hydroxylated α-cristobalite SiO2(101) (single silanols, 4.9 OH/nm²), reaction B-O-H* + AlMe3 → B-O-AlMe2* + CH4 (next cycle's ligand exchange; following O-H* + BCl3 → O-BCl2* + HCl and then O-BCl2* + H2O → O-BCl(OH)* + HCl and then O-BCl(OH)* + H2O → O-B(OH)2* + HCl; the grafted B is bonded to one O of the surface), cell area 1.63 nm²
functional: r2SCAN+rVV10
highest occupied level of the slab (before the step, relative to vacuum): -8.05 eV
lowest unoccupied level of the slab (before the step, relative to vacuum): -1.42 eV
change in the cell's outward dipole (at the transition state, from the surface before the step): -0.14 e Å

(2×1) Si(100) with one hydrogen atom chemisorbed on each atom of the surface dimers, etch step (*Si)SiBr3 + Br2(g) → *SiBr + SiBr4(g) (Br2 breaking the last Si-Si back bond; once the site has reacted with 2 HBr), cell area 1.18 nm²
functional: r2SCAN+rVV10
remark: its k-points omit Γ, so the gap may be too wide; may include the relief of strain in an etched pit
highest occupied level of the slab (after the step, with any gaseous product gone, relative to vacuum): -5.41 eV
lowest unoccupied level of the slab (after the step, with any gaseous product gone, relative to vacuum): -3.56 eV

Si0.5Ge0.5(100)-2×1 with one F saturating the dangling bond of each dimer atom, etch step (*Ge)(*Si)SiF2 + F2(g) → (*Ge)SiF3 + *SiF (F2 breaking the Si-Si back bond; once the site has reacted with 1 F2), reacting Si with initial Si–F 1.59, 1.59 Å, Si–Si 2.34 Å and Si–Ge 2.38 Å, 2.34 Å bond cleaved, 1.22 nm² supercell
functional: r2SCAN+rVV10
remark: its k-points omit Γ, so the gap may be too wide; one random arrangement of the alloy
highest occupied level of the slab (before the step, relative to vacuum): -7.05 eV
lowest unoccupied level of the slab (before the step, relative to vacuum): -5.57 eV
highest occupied level of the slab (after the step, with any gaseous product gone, relative to vacuum): -7.11 eV
lowest unoccupied level of the slab (after the step, with any gaseous product gone, relative to vacuum): -5.46 eV

β-Si3N4(0001) with respective NH2 and NH surface densities of 6.0 and 6.0 nm⁻², reaction N-Ti(NMe2)3* + N2H4 → N-Ti(NMe2)2(NHNH2)* + HNMe2 (co-reactant's ligand exchange; following N-H* + Ti(NMe2)4 → N-Ti(NMe2)3* + HNMe2; the grafted Ti is bonded to one NH of the surface), cell area 1.50 nm²
functional: r2SCAN+rVV10
highest occupied level of the slab (after the step, with any gaseous product gone, relative to vacuum): -4.31 eV
lowest unoccupied level of the slab (after the step, with any gaseous product gone, relative to vacuum): -1.38 eV
change in the cell's outward dipole (after the step, with any gaseous product gone, from the surface before the step): -0.08 e Å